Simulation summary

crystal, space group, theory, bulk modulus [GPa]
Ni4AgCuSn2 intermetallic, R-3m, PET-OMat-S (machine-learned potential), 140